Calculated properties

Crystal; System; Method; Remark; Result
bare W(110) surface; "(cyclopentadienyl)tris(dimethylamido)hafnium adsorbed on a full inhibitor layer of benzotriazole (bound by benzotriazole → C6H5N3*; 2.0 per nm²), simulation cell cross-section 1.48 nm²"; optB88-vdW//r²SCAN+rVV10; "not checked against measurements; the adsorbed precursor has a lower state, perhaps behind a barrier"; molecular adsorption energy (negative if bound) -1.34 eV
CHCCHCHC* dissociation into CCHCHC* and CH* on Ir(111); -; harmonic transition-state theory on RPBE//rev-vdW-DF2; no saddle, as the path falls straight to the products; "log10 of the forward rate constant in s⁻¹ (200 °C) 2.8; log10 of the forward rate constant in s⁻¹ (300 °C) 4.6; log10 of the forward rate constant in s⁻¹ (400 °C) 5.8; log10 of the backward rate constant in s⁻¹ (300 °C, per site at unit coverages) 2.1"